First-principles data

formula & case & functional & remark & electric quadrupole interaction constant C_Q(⁶⁷Zn) [MHz] \\
\hline
InGaZnO₄ quenched into the amorphous state at 3 K ps⁻¹ & Zn atom (bonded to 4 O at 1.92 to 2.02 Å), defect-free, quenched sample 3 & r2SCAN with semicore states & such values missed their lab check; a learned potential made the glass & 27.6 \\